First-principles data

According to r2SCAN+rVV10 on rev-vdW-DF2 geometries, an ordered monolayer of the carboxylic acid C13H23F3O2 (R-COOH → RCOO* + H*, R = 12,12,12-trifluorododecyl, H* on a surface anion) on bare m-HfO2(-111) surface (coverage 2.29 molecules nm⁻², 1 per surface cell) (remark: not checked against measurements) has a reaction energy per molecule (from the uncoated surface and the gas, negative if favourable) of -3.77 eV.
At the r²SCAN level, an O atom (bonded to 3 In; 2.85 Å from the defect) at interstitial H (charge -1; as H on metal; nearest metals Ga at 1.6 Å, In at 2.2 Å, Zn at 3.5 Å, Zn at 3.8 Å and In at 4.0 Å) in low-density a-InGaZnO4 (ρ = 4.75 g/cm³) (remark: not checked against measurements; a learned potential made the glass; usually not the lowest form at this charge; without the cell's charged background, about 0.2 eV higher per unit of positive charge; with the core hole its sign may differ) shows an initial-state O 1s binding-energy shift (relative to its element's mean in the defect-free film) of -0.54 eV and an initial-state O 1s binding-energy shift (relative to the same atom without the defect) of -0.18 eV.
At the transition-state theory on ωB97M-V//r2SCAN+rVV10 level, (cyclopentadienyl)tris(dimethylamido)hafnium adsorbed on a full inhibitor layer of trimethoxy(propyl)silane (bound by Si(nPr)(OMe)3 + H* → SiC5H13O2* + CH4O; 2.8 per nm²), less one molecule per cell, on amorphous SiO2 with 4.1 OH per nm² (1.45 nm² cell, gas at 10 Pa) (remark: not checked against measurements; one patch of a glass that a learned potential made; the adsorbed precursor has a lower state, perhaps behind a barrier; the slab has a lower form; with estimated vibrations) shows a log10 of the equilibrium fractional coverage by the intact molecule, ignoring reactions (250 °C) of -6.0.
According to rev-vdW-DF2//r2SCAN+rVV10, the etch step (*Si)GeHCl2 + HF(g) + H2O(g) → *SiH + GeHCl2F(g) + H2O(g) (HF breaking the last Ge-Si back bond, with H2O as the proton's relay) on H-terminated Si(111) (one H per surface Si atom) (lateral cell size: 1.15 nm²) (remark: not checked against measurements) has a co-adsorption energy of both molecules before reaction (negative if bound) of -0.82 eV, a reaction energy (from the separated reactants to the separated products) of 0.15 eV, a reaction energy (from the separated reactants to the adsorbed products, before desorption) of -0.33 eV and a desorption energy of both gaseous products of 0.47 eV.
According to r2SCAN+rVV10, the reaction Si-N + H2S → Si-SH + H-N of one molecule with one Si-N bond in glassy Si3N4 (for cleavage of one 1.78 Å bond selected for a low transition-state energy, where the attacked Si has 4 N neighbors and the departing N has 3 Si neighbors, with angles of 116° and 125° to the bond at that N) (remark: this method missed its lab check on reaction energies; a learned potential made the glass; other bonds change too; the molecule splits at another bond first; the attacked bond doesn't fully break) has a reaction energy (from the free gas and the empty glass, negative if favourable) of 2.46 eV.
According to r²SCAN, cubic Al (aluminum) (space group Fm-3m) (under (001)[110] shear, all other stress components relaxed) (remark: not checked against measurements; in r2SCAN an instability sets in before the peak) has an engineering shear strain at the peak stress of 22.5 %.
At the TASK level, an O vacancy near the interface of amorphous HfO2 on amorphous In2O3 (2.4 Å into the amorphous In2O3 from interface 1) (remark: one site in one model; shallow levels aren't counted; a lower structure may be missing) shows a stable charge across the gap of amorphous In2O3 of 2 e.
At the rev-vdW-DF2 with HSE06 band edges level, substitutional iron on the indium site in cubic In3AlAs4 (space group P-43m) (chemically ordered alloy, elemental reservoirs (Δμi = 0 for all species)) (remark: not checked against measurements) shows a formation energy with Fermi level in mid gap of 1.43 eV and a most stable charge with Fermi level in mid gap of 0.00 e.
According to r2SCAN molecular dynamics, the recoil ejection of O from the surface of fluorinated monoclinic ZrO2(001), with 7.5 bridging F per nm² (kick along the outward normal to the O atom, which has 2 O-Zr bonds to the surface and lies 0.22 Å below the highest atom, 1.07 nm² cell at 0 K, one trajectory after a recoil of 10.43 eV) has a magnetic moment within the O's atomic spheres (at 4.94 fs) of 0.00 μB, a magnetic moment within the O's atomic spheres (at 10.75 fs) of 0.00 μB, a magnetic moment within the O's atomic spheres (at 16.94 fs) of 0.93 μB, a magnetic moment within the O's atomic spheres (at 25.94 fs) of 1.05 μB, a magnetic moment within the O's atomic spheres (at 36.87 fs) of 1.19 μB and a magnetic moment within the O's atomic spheres (at 49.99 fs) of 1.29 μB.
At the optB88-vdW//rev-vdW-DF2 level, the surface reaction SiCl* + H* → HCl* + Si* on the Ru(0001) surface (remark: not checked against measurements) shows a reaction energy (each species adsorbed separately) of 1.61 eV.
According to transition-state theory on optB88-vdW//r2SCAN+rVV10, the reaction C4H9S* + H2 → BuSH + H* at a full inhibitor layer of butanethiol (bound by BuSH → C4H9S* + ½ H2; 6.1 per nm²) on clean copper (111) surface (supercell area 1.48 nm², p_gas = 10 Pa) (remark: r2SCAN+rVV10 missed its lab check on layers' densities and losses; a higher saddle may lie on the way) has a log10 of the reverse rate constant in s⁻¹ (250 °C) of 9.7 and a log10 of the reaction probability per collision (250 °C) of -13.8.
According to rev-vdW-DF2, intralayer interstitial Cr in free-standing monolayer MoSe2 (2H phase) (remark: the same atoms are lower as another defect; not checked against measurements) has a formation energy when neutral (from bcc Cr) of 3.31 eV.
According to DFT-LDA, monoclinic (P21/c) HfO2 with N on 1.56% of the anion sites and F on 1.56% of the anion sites (relaxed lattice, Hf32O62NF simulation cell) (remark: not checked against measurements) has a mean optical permittivity of 4.99.
According to HSE, a vacant O site near the interface of orthorhombic-phase Hf0.5Zr0.5O2(100) on amorphous Al2O3 (site with 2 Al, 1 Hf and 1 Zr neighbors in amorphous Al2O3, 0.0 Å away from interface 1) (remark: one site in one model; this method missed its lab check) has a vertical level above valence band of orthorhombic Hf0.5Zr0.5O2 (charge +1 to 0) of 5.50 eV, a relaxation energy after the vertical transition (charge +1 to 0) of 1.01 eV, a vertical level above valence band of orthorhombic Hf0.5Zr0.5O2 (charge 0 to +1) of 3.33 eV, a relaxation energy after the vertical transition (charge 0 to +1) of 1.16 eV and a mass-weighted displacement ΔQ between the charge states (+1/0) of 3.0 amu^½ Å.
At the detailed balance with unit sticking on r2SCAN+rVV10//rev-vdW-DF2 level, SiClI3* on Si-terminated t-MoSi2(112) (remark: the same calculation in rev-vdW-DF2 missed its lab check on binding energies; an adsorbate has partly split) shows a log10 of the desorption rate constant in s⁻¹ (200 °C) of -3.0, a log10 of the desorption rate constant in s⁻¹ (300 °C) of 0.3 and a log10 of the desorption rate constant in s⁻¹ (400 °C) of 2.6.
According to r2SCAN+rVV10, tetragonal (P42/nmc) Hf0.5Zr0.5O2 with Yb on 18.8% of the cation sites and compensating vacancies on 4.69% of the O sites (stress-free, one quasi-random Hf13Zr13Yb6O61 cell) (remark: nearer to cubic than to tetragonal) has an effective coordination number of Yb of 7.5, a mean bond length of Yb of 2.289 Å, an effective coordination number of Hf of 6.7, a mean bond length of Hf of 2.138 Å, an effective coordination number of Zr of 6.9 and a mean bond length of Zr of 2.160 Å.
According to r2SCAN+rVV10, the reaction C6H6N* + H2O → aniline + OH* at a full inhibitor layer of aniline (bound by aniline → C6H6N* + ½ H2; 2.0 per nm²) on clean cobalt (0001) surface (1.47 nm² periodic slab model) (remark: an unconfirmed saddle; the reference surface isn't in its lowest form; the saddle covers only part of the step; the top comes before the co-reactant splits) has a lower bound on the transition state's imaginary frequency of 46 cm-1.
At the transition-state theory on ωB97M(2)//PBE0-D3(BJ) level, the gas-phase reaction SiH3(nPr) → SiH4 + propene (remark: not checked against measurements) shows a log10 of the high-pressure rate constant in s⁻¹ (200 °C) of -22.9, a log10 of the high-pressure rate constant in s⁻¹ (300 °C) of -16.6 and a log10 of the high-pressure rate constant in s⁻¹ (400 °C) of -12.2.
According to LAK + Boltzmann transport with a constant mean free path, MoNiP (space group P-62m) (r2SCAN structure) (remark: the same calculation in r2SCAN missed its lab check) has an ordinary weak-field Hall coefficient at 295 K (negative if electron-like) (field along a) of -6.06 ×10⁻¹⁰ m³/C, an ordinary weak-field Hall coefficient at 295 K (negative if electron-like) (field along c) of -6.03 ×10⁻¹⁰ m³/C and an ordinary weak-field Hall coefficient at 295 K (negative if electron-like) (averaged over directions) of -6.05 ×10⁻¹⁰ m³/C.
At the rev-vdW-DF2 level, RhF6* → RhF5* + F* on Rh(111) (remark: this method missed its lab check) shows an activation barrier from the adsorbed reactant of 0.32 eV and an energy of the transition state relative to the gas-phase reactant of -3.76 eV.
According to r2SCAN+rVV10, SiH2(NEt2)2 adsorbed on hydroxylated bixbyite Y2O3(111), with 3.1 bridging OH per nm² (molecular adsorption, coverage 0.52 nm⁻²) has a net Bader charge on the adsorbate of -0.02 e and a vacuum level shift on adsorption of 0.24 eV.
At the scalar-relativistic MP2 level, an isolated neutral Ti–Ir atom pair (spin-polarized (unrestricted), lowest state found) (remark: unlike r2SCAN's) shows a net number of unpaired spins (0.45 Å apart) of 1.
According to r2SCAN ΔSCF on HSE06 geometries, a Si atom (bonded to 3 O at 1.66 to 1.70 Å and 1 Hf at 2.86 Å; 1.4 Å from the defect's centre; 0.9 Å into the amorphous SiO2 from the interface) at an O vacancy (charge 0; 0.3 Å into the amorphous HfO2 from the interface) in a stack of all-amorphous HfO2-on-SiO2 stack (remark: atoms' shifts narrowly missed their lab check; one small model of the interface; the frozen core made Si's shifts 12% too large in test molecules) has a core-level Si 2p binding-energy shift (relative to the mean line inside the amorphous SiO2 without the defect) of -1.74 eV.
According to rev-vdW-DF2//r2SCAN+rVV10, tris(acetylacetonato)ruthenium adsorbed on amorphous MoO3 with 4.1 OH/nm² (model of the native oxide on Mo) (1.46 nm² periodic slab model) (remark: not checked against measurements; an electron probably moves on adsorption; one patch of a glass that a learned potential made; the adsorbed molecule is an ion) has a molecular adsorption energy (negative if bound) of -1.50 eV.
According to r2SCAN with HSE06 band edges + a hydrogenic model with r2SCAN's band mass, substitutional zirconium on the gallium site in beta-gallium oxide (space group C2/m) (Wyckoff 4i, first shell of 6 O, mean neighbour distance 2.00 Å, at the chemical-potential limit most favourable to the defect (Zr: -4.51 eV, Ga: -0.17 eV, zero = pure element)) (remark: not checked against measurements) has a formation energy with Fermi level at valence band top (charge 0) of 1.61 eV.
According to B3LYP-D4/C-PCM, Si nitride Si-N bond cleavage by HF2⁻ (Si(NH2)2F-NH2 cluster, aqueous phase) (3 additional explicit water molecules, 1 M etchant, associative mechanism) (remark: this method missed its lab check; ωB97M-V's Si-N barriers are far below those from measured etch rates) has a Gibbs energy rise at 25 °C (between the two points that set ωB97M-V's barrier) of 40.8 kJ/mol.
According to rev-vdW-DF2, SiH2Cl adsorbed on Ni-terminated δ-Ni2Si(100) (axes b < a < c) has a shortest bond from adsorbate Si to surface Ni of 2.22 Å, a shortest bond from adsorbate Si to surface Si of 2.93 Å, a shortest bond from adsorbate H to surface Ni of 1.63 Å, a Si-H bond length within the adsorbate of 1.66 Å and a Si-Cl bond length within the adsorbate of 2.07 Å.
According to optB88-vdW//r2SCAN+rVV10, the reaction Hf(OiPr)4 → C12H27HfO4* + H* (by C-H scission; Hf(OiPr)4 = tetraisopropoxohafnium) on clean tungsten (110) surface (1.48 nm² periodic slab model) (remark: r2SCAN+rVV10 missed its lab check on barriers) has an activation barrier (from the adsorbed state) of 0.70 eV and a transition-state energy (relative to the separated reactants) of -2.87 eV.
At the r2SCAN-D4/SMD//B3LYP-D4 level, OH⁻-induced Si–N bond scission at the SiF2-NH unit of the silicon nitride model ring SiF2NH(SiH2NH)2 in water (3 additional explicit water molecules, 1 M etchant, associative mechanism) (remark: this method missed its lab check; in ωB97M-V/SMD it lies below a neighboring minimum, so is no barrier from that side) shows a Gibbs energy of the third transition state relative to the separated reactants (Si-N breaks and H transfer, 25 °C) of -3.7 kJ/mol.
According to PBEsol + Landauer transport, the CsCl-type RuAl Σ3 (112)[1-10] symmetric tilt boundary with W replacing Al (GB solute coverage = 4.59 atoms nm⁻²) (remark: the same calculation in r2SCAN missed its lab check on pure metals' clean boundaries; may not be converged) has a specific resistance added to the clean boundary's of 0.528 fΩ m², a specific resistance of 1.15 fΩ m², a mean electron reflection probability of 61.1 % and a Landauer conductance per area of 0.5315 ×10¹⁵ S/m².
At the rev-vdW-DF2//r2SCAN+rVV10 level, Mo(CO)6 adsorbed on Mo(110)-(2×1)-O (0.5 ML, threefold hollow sites) (1.12 nm² periodic slab model) (remark: not checked against measurements) shows a molecular adsorption energy (negative if bound) of -0.52 eV.